DFT results

r2SCAN gives the (11-22) surface of Pd6S [P-31c] (remark: on (11−22), next to Pd) a dissociative adsorption barrier of gas-phase H2O (r2SCAN) of 0.44 eV, an E_a(H2O* dissociation, r2SCAN) of 1.18 eV, a transition-state (TS) energy for H2O splitting at the r2SCAN level of 0.439 eV and a H2O dissociated-state energy with the fragments next to each other (r2SCAN meta-GGA) of -0.31 eV.
r2SCAN+rVV10 gives AlBCu2Se4 [I-4, no. 82] a bulk modulus B of 86 GPa.
r2SCAN gives Fe7Ni3 [C2/m, no. 12] a degree of elongation of the equilibrium particle shape of 1.036, an ECS flatness of 1.01, an average surface energy of the equilibrium crystal shape of 2.38 J m⁻², a formation energy of a 5-nanometer particle of 0.180 eV atom⁻¹ and an equilibrium crystal shape (ECS) sphericity Ψ of 0.95.
HSE06 predicts that AgZnInTe3 [Cm] has a computed bandgap energy of 1.01 eV.
r2SCAN gives CdGeN2 [Pna21] a calculated density of 6.72 g/cm^3, an energy relative to competing phases of -10 meV per atom and a cohesive energy per atom of 3.72 eV atom⁻¹.
r2SCAN predicts that the point defect V_Ag (q = 0) in AgSSc3 [Pnma, no. 62] (Ag-rich chemical potentials) has an E_f of 1.70 eV.
r2SCAN gives N36NbW17Zn18 [P-6m2, no. 187] a volume of 9.9 Å^3/atom.
r2SCAN+U ΔSCF, scaled to measurement gives YP3O9 [Cc] an estimated E_abs (Ce³⁺, lowest 4f→5d) of 4.20 eV.
r2SCAN gives BiNbO22Sr4V6 [P1, no. 1] a volume of 14.0 Å^3/atom.
r2SCAN predicts that Co8Ge8PdTe7 [P1, no. 1] has a calculated density of 8.11 g/cm^3, an energy relative to competing phases of 122 meV per atom and a cohesive energy per atom of 3.74 eV atom⁻¹.
r2SCAN predicts that Pt5Rh7 [C2/m, no. 12] (remark: the magnetic order is undecided) has a net magnetic moment μ of 0.25 Bohr magnetons per atom.
r2SCAN predicts that Co13Fe4Nd2 [R3m, no. 160] has a volume of 13.2 Å^3/atom.
r2SCAN+U gives LaY15Mo16O48 [Cm] a volume of 12.4 Å^3/atom.
r2SCAN gives Hf4TaC5 [R-3m] a net magnetic moment μ of 0.00 Bohr magnetons per atom.
r2SCAN+rVV10 gives AuCuSc2 [P4/mmm, no. 123] a volume of 18.1 Å^3/atom.
r2SCAN+rVV10 gives the point defect V_Fe (q = 0) in FeNdRu [Imma, no. 74] (Fe-rich chemical potentials) an E_f of 1.64 eV.
HSE06 gives CaY2O4 [Fd-3m] a formation energy from the elements of -3.47 eV atom⁻¹.
Slack's formula on r2SCAN+U's elastic constants predicts that Cr8Cu7MnO32 [P-1, no. 2] has a phonon thermal conductivity at T = 300 K (Slack model) of 1.5 W/mK.
BEEF-vdW, on RPBE's structures gives Au (211) [Im-3m, no. 229] an E_ads(H) from BEEF-vdW of 0.57 eV, an OOH adsorption energy (BEEF-vdW) of 4.12 eV and a ΔE_H* − ΔE_OOH* (BEEF-vdW) of -3.55 eV.
PBEsol predicts that a dilute Mn solute in Hf3BN2 [Immm] has a solution energy of Mn on the Hf site of 3.23 eV, an enthalpy of solution of Mn substituting for Hf at the solubility limit of 3.45 eV and a misfit volume of substitutional manganese on the hafnium sublattice of -3.3 Å³.
HSE06 gives As8Hg7NiP8 [P1, no. 1] a computed bandgap energy of 0.29 eV.
the study of doping limits (r2SCAN+rVV10, against HSE06's band edges) predicts that CHf2N4 [P-3m1, no. 164] has an n-type doping limit below the conduction band minimum of 0.70 eV, a p-type pinning energy relative to the VBM of 0.61 eV and a max(n-type doping limit below CBM, p-type doping limit above VBM) of 0.70 eV.
r2SCAN predicts that CaCuPd2 (116) [I4/mmm, no. 139] has a vacuum work function of 3.27 eV.
r2SCAN, against HSE06's band edges predicts that the point defect N_O in bromellite (BeO) has a donor ionisation energy (E_C − E_D) of 8.15 eV, a deepest defect level measured from the nearest band edge of 2.83 eV and a dopant acceptor ionisation energy from the valence-band edge of 2.83 eV.